DFT results

| Crystal | Symmetry | Case | Method | Remark | Result |
|---|---|---|---|---|---|
| single gas-phase pair of neutral Sc and Cs atoms | - | lowest-energy state found, with respect to the isolated atoms | scalar-relativistic CCSD(T) | not checked against measurements | V(r = 0.4 Å) 3562.7 eV; V(r = 0.45 Å) 2603.1 eV; V(r = 0.5 Å) 1932.1 eV; V(r = 0.6 Å) 1081.1 eV; V(r = 0.7 Å) 647.7 eV; V(r = 0.8 Å) 417.4 eV |
| single gas-phase pair of neutral Li and Ru atoms | - | lowest-energy state found, with respect to the isolated atoms | scalar-relativistic Hartree-Fock | not checked against measurements | V(r = 0.1 Å) 8973.9 eV; V(r = 0.125 Å) 6184.8 eV; V(r = 0.15 Å) 4475.4 eV; V(r = 0.2 Å) 2622.3 eV; V(r = 0.25 Å) 1705.6 eV; V(r = 0.3 Å) 1163.8 eV |
| the second transition state in the aqueous cleavage of the Si-O bond of Si(OH)3-OAs(OH)2 (a cluster model of arsenic-doped oxide) by water | - | 3 further explicit waters, in pure water, associative path; at this point: H transfer | ωB97M-V/SMD//B3LYP-D4 | - | Si-O Wiberg bond order (bond to the leaving group) 0.57; intrinsic atomic orbital (IAO) charge on the Si center 1.86 e; IAO charge q(O) of the leaving atom -0.96 e |
| non-crystalline In–Ga–Zn oxide with [In]:[Ga]:[Zn] = 1:3:6 | - | Zn atom (bonded to 3 O and 1 H; to 4 O without the defect; 1.74 Å from the defect) at an O vacancy holding one H (charge +1; as H on metal; the missing O was bonded to 1 Ga and 3 Zn; nearest metals Zn at 1.8 Å, Zn at 1.9 Å, Zn at 2.3 Å, Ga at 2.8 Å and Zn at 3.3 Å) | HSE06 on r2SCAN geometries | such values missed their lab check; a learned potential made the glass | nuclear quadrupole coupling constant C_Q of ⁶⁷Zn -15.8 MHz |
| TeF + F⁻ channel of DEA to gaseous TeF$_{2}$ | - | - | PBE0-D3(BJ)//ωB97X-D3(BJ) | not checked against measurements | thermodynamic threshold energy at 0 K 0.32 eV |
| Ru (0001), bare | - | reaction [C4H7O]* + Ru(chd)(CO)3 → [C4H7O]Ru(chd)(CO)2* + CO (Ru(chd)(CO)3 = tricarbonyl(1,3-cyclohexadiene)ruthenium) at a full inhibitor layer of butanal (bound by butanal → C4H7O* + ½ H2; 3.8 per nm²), A = 1.57 nm² per cell | r2SCAN+rVV10 | an unconfirmed saddle | QTAIM charge of the reacting O atom at the transition state -1.21 e; QTAIM charge of the reacting Ru atom at the transition state 0.83 e; QTAIM charge of the reacting C atom at the transition state 1.12 e |
| Rh(111) with W in a quarter of its top layer | - | - | DFT (PBEsol) | the added element's arrangement is assumed | electron work function 5.32 eV |
| the gas-phase dissociative electron attachment e⁻ + RhCp(C2H4)(CO) → Rh(C2H4)(CO)⁻ + Cp | - | - | B2GP-PLYP-D3(BJ)//ωB97X-D3(BJ) | not checked against measurements | thermodynamic threshold energy at 0 K 1.97 eV |
| clean (0001)-oriented α-Al$_{2}$O$_{3}$ surface | - | surface Al atom (bonded to 3 O, and to F of the adsorbate; 0.3 Å above the adsorbate-free surface's top heavy atom) beside intact adsorbed WF6, at a coverage of 0.73/nm² | r2SCAN ΔSCF on r2SCAN+rVV10 geometries | its lab check passed, but had no case like this; partly dissociated, with a bond stretched by over 18%; its calibration, in a metal, may not carry over; at best metastable, as a reacted form is lower; a bond of the surface opens | binding energy E$_{b}$ of the aluminum 2p3/2 level with respect to the vacuum level of the surface without adsorbates (calibrated to one measured line) 78.83 eV |
| monoclinic (P21/c) HfO2 with Sc on 12.5% of the cation sites and F on 6.25% of the anion sites | - | stress-free, one quasi-random Hf28Sc4O60F4 cell | r2SCAN+rVV10 | - | effective CN of Sc 6.7; average bond length l$_{av}$ of Sc 2.141 Å; effective CN of Hf 6.7; average bond length l$_{av}$ of Hf 2.123 Å; effective CN of O 3.5; average bond length l$_{av}$ of O 2.123 Å |
| breakup of surface-bound CCCC into adsorbed CCC and a C adatom on the Si-terminated (011) face of PtSi (unit cell edges b < a < c) | - | - | rev-vdW-DF2 | not checked against measurements; the surface itself rearranges | surface reaction energy ΔE, each adsorbate in its own cell 2.14 eV |
| splitting of a free TaH$_{2}$F molecule into neutral TaH$_{2}$ and F fragments | - | - | CCSD(T)//ωB97X-D3(BJ) | not checked against measurements; a ground state's spin is unsure | dissociation energy at 0 K 6.91 eV |
| polar orthorhombic (Pca21) Hf$_{0.5}$Zr$_{0.5}$O$_{2}$ with Ga on 6.25% of the cation sites and compensating vacancies on 1.56% of the O sites | - | on a (111) polar-phase template at +2% epitaxial strain, in its own energetically favored orientation, one Hf$_{15}$Zr$_{15}$Ga$_{2}$O$_{63}$ quasirandom configuration | HSE06 on r2SCAN+rVV10 geometries | not checked against measurements | highest occupied energy level vs. that of the ferroelectric Pca2_1 film, aligned on the anions 0.00 eV; CBM relative to the polar Pca21 film's CBM, anion-aligned 0.00 eV |
| one Ga atom on free-standing monolayer 1T-PtS2 with one S vacancy in the upper face | - | where it lands from below | r2SCAN+rVV10 | this method missed its lab check | z (mid-plane of the sheet = 0) -2.91 Å |
| the gas-phase reaction TaF4(OiPr) → TaF4(OH) + propene | - | - | PBE0-D3(BJ) | - | magnitude of the imaginary frequency at the transition state 616 1/cm; internuclear distance of the partially broken C-H bond in the activated complex 1.173 Å; internuclear distance of the partially broken O-C bond in the activated complex 2.497 Å; forming O-H bond length in the transition state 1.713 Å |
| BH$_{3}$ on Si(111) whose top Si atoms each carry one H | - | adsorbed without dissociation, 0.87/nm² | ωB97M-V//r2SCAN+rVV10 | not checked against measurements | adsorption energy relative to ½ B$_{2}$H$_{6}$ 0.31 eV |
| Hf(MeCp)2Me(OMe) adsorbed on bare Mo(110) | - | adsorbed without dissociation, 0.65/nm² | rev-vdW-DF2 | the same calculation in r2SCAN+rVV10 missed its lab check; partly dissociated, with a bond stretched by over 18%; at best metastable, as a reacted form is lower in r2SCAN+rVV10 | E$_{ad}$ (negative values indicate attraction to the surface) -1.95 eV |
| wurtzite GaN | P63mc | Rh on Ga's site, charge +2 | r2SCAN + T-matrix | not checked against measurements; the defect's scattering is probably a little low; a weak resonance can come from the cell's size | ν$_{res}$ for phonon scattering 3.4 THz |
| gaseous Al(N(CH3)2)2Cl | - | partial pressure 10 Pa in 100 Pa of N$_{2}$ | unimolecular rate theory on ωB97M(2)//PBE0-D3(BJ) | the same calculation in ωB97M-V missed its lab check on main-group rates | log10(total rate constant/s⁻¹) for single-step unimolecular thermal decomposition at 100 °C -12.0; log10(total rate constant/s⁻¹) for single-step unimolecular thermal decomposition at 200 °C -6.6; log10(total rate constant/s⁻¹) for single-step unimolecular thermal decomposition at 300 °C -3.1; log10(total rate constant/s⁻¹) for single-step unimolecular thermal decomposition at 400 °C -0.6; decomposition temperature at a total one-step unimolecular rate of 0.01 s⁻¹ 340 °C |
| non-crystalline In–Ga–Zn oxide with [In]:[Ga]:[Zn] = 3:2:1 | - | In atom (bonded to 4 O; to 5 O without the defect; 2.71 Å from the defect) at an O vacancy holding one H (charge +1; as H on metal; the missing O was bonded to 2 In, 1 Ga and 1 Zn; nearest metals Ga at 1.9 Å, Zn at 2.5 Å, In at 2.7 Å, In at 3.1 Å and In at 3.6 Å) | LAK on r2SCAN geometries | such values missed their lab check, which had only other elements; a learned potential made the glass | C_Q(¹¹⁵In) -379 MHz |
| reaction 31/4 RhSi(s) + Rh(Me-amd)(CO)2(g) → 7/4 Rh5Si3(s) + 1/2 Si3N4(s) + SiO2(s) + 15/4 C(s) + 9/4 CH4(g) | - | Me-amd: N,N'-dimethylacetamidinate | RPBE//rev-vdW-DF2 | this method missed its lab check, putting depositions too far uphill | electronic energy change of the reaction, ΔE -7.54 eV; Δ$_{r}$G at 200 °C, p$_{i}$ = 1 bar for every gas -7.72 eV; Δ$_{r}$G at 300 °C, p$_{i}$ = 1 bar for every gas -7.73 eV; Δ$_{r}$G at 400 °C, p$_{i}$ = 1 bar for every gas -7.74 eV |
| NTi | Fm$\bar{3}$m, cubic | Si at the Ti position, Δμ$_{i}$ ≤ 0 and vacancy E$_{f}$ ≥ 0 as the only bounds on the rich limits, no limits from other compounds | optB86b-vdW on r2SCAN geometries | not checked against measurements | heat of solution of bulk silicon at the Ti-rich limit 2.74 eV; heat of solution of bulk silicon at the N-rich limit 0.22 eV |
| TiO$_{2}$ in the anatase structure with 1 Ti vacancy accompanying 4 Ti-site Ta per 16 formula units | - | stress-free C2 structure, lowest-energy arrangement identified, parent anatase axes, a ≤ b | DFT (PBEsol) | the same calculation in PBEsol on the r2SCAN+rVV10 structure missed its lab check | high-frequency dielectric constant along a 6.30; ε$_{∞}$ along b 6.30; optical permittivity ε$_{∞}$ along c 5.78 |
| cubic In$_{2}$O$_{3}$ | - | Ga–vacancy defect pair (Ga$_{\mathrm{In}}$–V$_{\mathrm{In}}$), charge 0, spin 1/2, on the In site with 6 O at a mean 2.19 Å and the In site with 6 O at a mean 2.19 Å, about C1 symmetry, nucleus: In with 6 O at 2.13 to 2.44 Å, 3.28 Å from the atom with the most spin | hybrid DFT (HSE06) | the isotropic part lacks core polarization | A$_{iso}$(¹¹⁵In) -32.4 MHz; axial hyperfine parameter b for indium-115 (with A∥ = a + 2b) 0.74 MHz |